Computed values

## MgLaRhGe₂(100) slab [I4̄m2, no. 119], 6.2 Å slab
PBEsol results
computed Eg: 0.0 eV

## Sr₂Rh₃PdGe₄ [P4̄m2, no. 115], Hᵢ⁰, 30-atom supercell, referenced to the pure elements
HSE06 results
remark: doubtful: it includes the strain energy of another functional's geometry
E_form: 0.1 eV

## Rh₅Pt [P6̄2m, no. 189], Rh_Pt⁰, supercell of 36 atoms
r2SCAN+rVV10 results
mean density of states in a window of roughly ±0.4 eV centred on EF: 1.685 states/eV per atom

## Sr4Po3S [Pm-3m]
r2SCAN results
average high-frequency dielectric constant: 5.641
isotropically averaged refractive index n(λ → ∞): 2.375
double refraction (ne − no): 0.000

## Mo₃Cr [P4/mmm, no. 123], W_Mo (14-fold site), 1-in-24 replacement
r2SCAN results
lattice constant a: 3.083 Å
c lattice constant: 6.161 Å
doped-site bond distance d_avg, averaged over the 14 nearest neighbours: 2.847 Å
relative variation of the volume per atom: 0.051 %

## Al₄Hf₂ZrC₆ [R3̄m, no. 166], Ga_Al (site 1 of 2), 1-in-16 replacement
HSE06 results
energy of substitution: 1.1 eV

## BaSbAs(112̄0) slab [P3m1, no. 156], 14.4 Å slab
r2SCAN results
surface energy: 0.2 J m-2

## U₂O₄BrCl, two-dimensional crystal
optB86b-vdW+U+SOC results
ionization energy: 7.6 eV

## La₄YSn₃(101) slab [I4/mcm, no. 140], 5.6 Å slab
HSE06 results
computed Eg: 0.0 eV

## SnSi2N4 [Pm]
r2SCAN results
me*: 0.39 m0

## Mg3Pd3Ga2 [Cmcm], (001) surface, 6.5 Å film
r2SCAN results
surface energy: 1.0 J m-2

## Ti₅P₃ [P6₃/mcm, no. 193]
r2SCAN results
mean density of states in a window of roughly ±0.4 eV centred on EF: 0.795 states/eV per atom

## Sr₂Pb₄TeSe₅ [C2/m, no. 12]
MACE-MPA-0 (machine-learned potential) results
mean atomic volume: 32 Å^3/atom

## Mg₃Pb₄Se₇ [C2/m, no. 12], Hᵢ⁰, 42-atom supercell, referenced to the pure elements
r2SCAN results
E_form: 1.8 eV

## CaTi₂Ir₃ [P4/mmm, no. 123]
PET-MAD-S 1.6 (machine-learned potential) results
bulk modulus B: 147 GPa

## Al₂Si₂O₇(010) slab [P2₁/c, no. 14], 9.3 Å slab
PBEsol results
CBM depth below vacuum: 3.8 eV

## Rb4Sn2Te9I [Cm], close pair
PBEsol results
remark: doubtful
energy of the pair relative to the two isolated defects: 0.204 eV

## HgSnS(010) slab [P2₁/m, no. 11], 11.9 Å slab
HSE06 results
computed Eg^dir: 0.570 eV

## CrCu₃Se₄ [P4̄3m, no. 215], Ga_Cr, 1-in-4 replacement
HISS results
total spin magnetic moment of the cell: 1.009 Bohr magnetons
largest local spin magnetic moment μ_spin: 2.737 Bohr magnetons

## BaLaAgS₃ [Cmcm, no. 63], Bi_S (5-fold site), 1-in-18 replacement
r2SCAN results
lattice constant a: 4.285 Å
b-axis lattice constant: 13.86 Å
c lattice constant: 10.86 Å
mean dopant–nearest-neighbour distance: 2.817 Å
relative variation of the volume per atom: 1.694 %

## Sr₆ZnBi₂(101̄0) slab [P6̄2m, no. 189], 22.9 Å slab
BEEF-vdW results
remark: doubtful: it includes the strain energy of another functional's geometry
surface energy: 0.4 J m-2

## VMo₈(100) slab [I4/mmm, no. 139], 9.3 Å slab
HSE06 results
work function φ: 3.8 eV

## Mg₃RhPt₂In₃(101̄0) slab [P6̄2m, no. 189], 20.0 Å slab
HSE06 results
remark: doubtful: it includes the strain energy of another functional's geometry
surface energy: 1.1 J m-2

## Ti4MoAl3 [Cm], neutral Ti vacancy (next to 2 Al, 2 Mo and 8 Ti), 32-atom cell
LDA results
mean density of states in a window of roughly ±0.4 eV centred on EF: 0.967 states/eV per atom